{"formula": "PtGeO4", "sg": "P2/m", "xc": "r2SCAN", "pressure derivative of the band gap [meV/GPa]": 52.8, "computed volumetric deformation potential of the energy gap [eV]": -12.7, "computed slope of the minimum direct gap vs. ln(V/V_0) [eV]": -13.9, "bulk modulus B [GPa]": 241}
{"formula": "Bi3 La8 Si1 Te4", "sg": "R-3m", "xc": "r²SCAN+rVV10", "enthalpy of formation [eV/atom]": -1.54}